Computed values

ωB97X-D3(BJ) predicts that gaseous HfCl4(PH3) (name: tetrachloro(phosphine)hafnium) has a zero-point energy of 0.881 eV.